DFT results

According to rev-vdW-DF2//r2SCAN+rVV10, the reaction [C4H7O]* + Ru(tmm)(CO)3 → [C4H7O]Ru(tmm)(CO)2* + CO (Ru(tmm)(CO)3 = tricarbonyl(trimethylenemethane)ruthenium) at a full inhibitor layer of butanal (bound by butanal → C4H7O* + ½ H2; 3.8 per nm²), less one molecule per cell, on bare Ru(0001) surface (1.57 nm² cell) (remark: not checked against measurements) has an energy change of reaction from isolated reactants to adsorbed products of -0.92 eV.
According to optB88-vdW//rev-vdW-DF2, the dissociation of adsorbed MoO(CH2CHCH2) into adsorbed Mo(CH2CHCH2) and O on Mo(321) (remark: this method puts whole depositions too far uphill) has a reaction energy with each species adsorbed separately of -0.16 eV.
According to optB88-vdW//rev-vdW-DF2, the dissociation of adsorbed BF2 into adsorbed BF and F on Ir(211) (remark: not checked against measurements) has a reaction energy with each species adsorbed separately of 0.18 eV.
At the ωB97M-V//r2SCAN+rVV10 level, the reaction MoOCl4 → MoOCl2* + Cl* + Cl* (in which further bonds part too, opening one of the surface's Si-O bonds) on dried amorphous SiO2, with strained, exposed Si and 1.4 free OH per nm² (1.45 nm² cell) (remark: not checked against measurements; one patch of a glass that a learned potential made; other bonds change too; the slab has a lower form) shows an energy change of reaction from isolated reactants to adsorbed products of -3.76 eV.
According to r2SCAN+rVV10//rev-vdW-DF2, the step CuH* + H* ⟶ H2* + Cu* on the Cu(111) slab (remark: this method puts whole depositions too far uphill) has a reaction energy with each species adsorbed separately of 0.46 eV.